Simulation summary

With PET-OMat-S (machine-learned potential), we obtain for CaRh2Zn2B (P4/mmm) a lowest optical-branch frequency at the BZ center (negative for an imaginary mode) of 91.72 1/cm.
With SevenNet-0 (machine-learned potential), we obtain for Zn3HgS2Se2 (R3m) a lowest optical-branch frequency at the BZ center (negative for an imaginary mode) of 32.34 1/cm.
Calculations on Pd2B (Pnnm) (-3.6% biaxial strain in the (100) plane) with DFT-PBEsol yield a lowest optical-branch frequency at the BZ center (negative for an imaginary mode) of 95.55 1/cm.
Calculations on ordered MgSe₀.₅Te₀.₅ (No. 166) (uniaxial strain ε = +1% along [11̄00]) with DFT-PBEsol yield a lowest optical-branch frequency at the BZ center (negative for an imaginary mode) of 74.84 1/cm, a lattice thermal conductivity at room temperature, averaged over x, y and z of 2.465 W/mK, a lattice thermal conductivity κ_⊥ (normal to c) at room temperature of 2.327 W/mK, a phonon thermal conductivity along the c-axis at room temperature of 2.740 W/mK and a directionally averaged lattice thermal conductivity at room temperature without isotope scattering of 2.496 W/mK.
Calculations on W3SnS6Se2 (P3m1) with r²SCAN+D3(BJ) yield a lowest optical-branch frequency at the BZ center (negative for an imaginary mode) of 14.07 1/cm.
Calculations on Ti3NbAl2C2 (P3m1) with DFT-r2SCAN yield a lowest optical-branch frequency at the BZ center (negative for an imaginary mode) of 95.13 1/cm.
With PET-OMat-S (machine-learned potential), we obtain for FeNi2Te4 (C2/m) (at 5 GPa) a lowest optical-branch frequency at the BZ center (negative for an imaginary mode) of 58.02 1/cm.
With PET-OMAD-S (machine-learned potential), we obtain for Na4ZnSb2 (R-3m) a lowest optical-branch frequency at the BZ center (negative for an imaginary mode) of 16.81 1/cm, a lattice thermal conductivity at room temperature, averaged over x, y and z of 1.007 W/mK, a lattice thermal conductivity κ_⊥ (normal to c) at room temperature of 1.149 W/mK, a phonon thermal conductivity along the c-axis at room temperature of 0.723 W/mK and a directionally averaged lattice thermal conductivity at room temperature without isotope scattering of 1.008 W/mK.
With PET-MAD-S 1.6 (machine-learned potential), we obtain for CaP4 (P21/c) a lowest optical-branch frequency at the BZ center (negative for an imaginary mode) of 95.40 1/cm, a lattice thermal conductivity at room temperature, averaged over x, y and z of 5.061 W/mK and a directionally averaged lattice thermal conductivity at room temperature without isotope scattering of 5.085 W/mK.
With GFN1-xTB (tight binding), we obtain for Zr₂S (No. 194) (uniaxial strain ε = +1.5% along [0001]) a lowest optical-branch frequency at the BZ center (negative for an imaginary mode) of 39.84 1/cm.
Calculations on RbLiTe (No. 187) with PET-OMat-S+D3(BJ) (machine-learned potential) yield a lowest optical-branch frequency at the BZ center (negative for an imaginary mode) of 75.39 1/cm, a lattice thermal conductivity at room temperature, averaged over x, y and z of 2.018 W/mK, a lattice thermal conductivity κ_⊥ (normal to c) at room temperature of 2.290 W/mK, a phonon thermal conductivity along the c-axis at room temperature of 1.474 W/mK and a directionally averaged lattice thermal conductivity at room temperature without isotope scattering of 2.120 W/mK.
With DFT-r2SCAN, we obtain for NaCuInGaTe₄ (No. 82) a lowest optical-branch frequency at the BZ center (negative for an imaginary mode) of 37.05 1/cm.
Calculations on half-Heusler TiRhSb (No. 216) with vdW-DF yield a lowest optical-branch frequency at the BZ center (negative for an imaginary mode) of 194.4 1/cm.
Calculations on CdBeSSe (No. 115) with PET-MAD-S 1.6 (machine-learned potential) yield a lowest optical-branch frequency at the BZ center (negative for an imaginary mode) of 49.51 1/cm.
Calculations on MnGa₂Se₄ (No. 82) ((001) in-plane biaxial strain of -3.6%) with PET-OMat-S (machine-learned potential) yield a lowest optical-branch frequency at the BZ center (negative for an imaginary mode) of 66.96 1/cm.
With PET-MAD-S 1.6 (machine-learned potential), we obtain for Ag5In (P-6m2) a lowest optical-branch frequency at the BZ center (negative for an imaginary mode) of 36.73 1/cm.
Calculations on CrO (No. 131) with WC (remark: not the ground state) yield a lowest optical-branch frequency at the BZ center (negative for an imaginary mode) of 205.6 1/cm.
With PET-OMat-S (machine-learned potential), we obtain for Ni₃Co₄Ge₂ (No. 164) a lowest optical-branch frequency at the BZ center (negative for an imaginary mode) of 93.48 1/cm.
With DFT-HSE06, we obtain for Mo₂SiC (No. 44) a lowest optical-branch frequency at the BZ center (negative for an imaginary mode) of 164.2 1/cm.
With DFT-r2SCAN, we obtain for CaAg₂In (No. 225) (at 4.5 GPa) a lowest optical-branch frequency at the BZ center (negative for an imaginary mode) of 81.18 1/cm.
Calculations on PbCl₄ (No. 15) (at 3 GPa) with rev-vdW-DF2 yield a lowest optical-branch frequency at the BZ center (negative for an imaginary mode) of 40.90 1/cm.
With HSE06+D3, we obtain for Mg₂CdI₆ (No. 12) a lowest optical-branch frequency at the BZ center (negative for an imaginary mode) of 34.10 1/cm.
Calculations on AgInI₄ (No. 82) (at 3 GPa) with PET-MAD-S 1.6 (machine-learned potential) yield a lowest optical-branch frequency at the BZ center (negative for an imaginary mode) of 38.32 1/cm.
Calculations on Ga₂AlBAs₄ (No. 156) with DFT-HSE06 yield a lowest optical-branch frequency at the BZ center (negative for an imaginary mode) of 55.20 1/cm.